DFT results

Calculations on iron palladium (R-3m) with SevenNet-l3i5 (machine-learned potential) (remark: without LO-TO splitting) yield a maximum zone-center phonon frequency (no LO-TO splitting) of 170 cm⁻¹. With r²SCAN, we obtain for Zr₂Ir₃CuSi₄ (P-4m2) ((001)-plane biaxial strain: +2%) a mean atomic volume of 15.7 Å³/atom.